Simulation summary

| compound | symmetry | case | functional | remark | strain normal to the (100) plane [%] |
|---|---|---|---|---|---|
| Nb₂CN | Pm, no. 6 | -2% biaxial strain in the (100) plane | DFT (r2SCAN) | - | 1.564 |
| Mn-Fe-Ni compound MnFeNi₆ | P4/mmm, no. 123 | +1% biaxial strain in the (100) plane | DFT-PBE | doubtful | -1.126 |